DFT results

With HSE06 on r²SCAN geometries, we obtain for a Zn atom (bonded to 5 O; 3.93 Å from the defect) at an O vacancy holding two H (charge +2; as one H on metal and a hydroxyl; the missing O was bonded to 1 In and 2 Ga; nearest metals Ga at 1.9 Å, Ga at 2.1 Å, In at 2.3 Å, Zn at 2.9 Å and Zn at 3.1 Å) in InGaZnO4 with an amorphous structure (remark: such values missed their lab check; a learned potential made the glass; includes a lasting rearrangement of the glass) a quadrupole coupling C_Q of ⁶⁷Zn of 19.3 MHz.